{"formula": "VW2GeSi5", "sg": "I4mm, #107", "xc": "GGA-PBEsol", "formation energy per atom [eV atom⁻¹]": -0.4}
{"formula": "Ti2PtAl3", "sg": "P63/mmc, #194", "xc": "BEEF-vdW", "remark": "doubtful", "formation energy per atom [eV atom⁻¹]": -0.7}
{"formula": "MoOBr3Cl", "sg": "P1", "xc": "TM", "remark": "doubtful: it includes the strain energy of another functional's geometry", "formation energy per atom [eV atom⁻¹]": -1.0}
{"formula": "La4AsTe3", "sg": "I4/mmm, #139", "xc": "GGA-PBEsol", "formation energy per atom [eV atom⁻¹]": -1.6}
{"formula": "Ca2Ti2S5O", "sg": "Fmm2, #42", "xc": "BEEF-vdW", "remark": "doubtful: it includes the strain energy of another functional's geometry", "formation energy per atom [eV atom⁻¹]": -1.8}
{"formula": "Ta3W4Cr", "sg": "P4/mmm, #123", "xc": "PET-OMat-S (machine-learned potential)", "formation energy per atom [eV atom⁻¹]": 0.0}
{"formula": "CrB-type zirconium monosilicide", "experimental value": "ZrSi (phase not stated): formation enthalpy -160 kJ/mol, or -0.81 eV/atom", "xc": "BLYP", "remark": "doubtful: it includes the strain energy of another functional's geometry", "formation energy per atom [eV atom⁻¹]": -0.7}
{"formula": "Ba3Mg4La", "sg": "P4/mmm, #123", "xc": "HSE", "remark": "doubtful: it includes the strain energy of another functional's geometry", "formation energy per atom [eV atom⁻¹]": -0.1}
{"formula": "MgZn3O4", "sg": "P21/m", "xc": "r2SCAN+D3(BJ)", "formation energy per atom [eV atom⁻¹]": -1.9}
{"formula": "MgPd2Ag6", "sg": "C2/m, #12", "xc": "r2SCAN-L", "remark": "doubtful: it includes the strain energy of another functional's geometry", "formation energy per atom [eV atom⁻¹]": -0.2}
{"formula": "Ni8Cu", "sg": "I4/mmm", "xc": "SevenNet-l3i5 (machine-learned potential)", "formation energy per atom [eV atom⁻¹]": 0.0}
{"formula": "Fe11CoB4", "sg": "Pm", "xc": "GGA-PBEsol", "formation energy per atom [eV atom⁻¹]": -0.2}